Calculated properties

Q: What does r2SCAN+U give for Na₃₂Mn₇SnO₃₂ (space group No. 1)?
A: The computed band gap is 1.1 eV.

Q: What does RPBE give for the (010) surface of NbMoSi4 (space group P2)?
A: The adsorption energy of H by RPBE is -0.09 eV, the adsorption energy of S by RPBE is -1.82 eV and the adsorption energy of H less that of S by RPBE is 1.74 eV.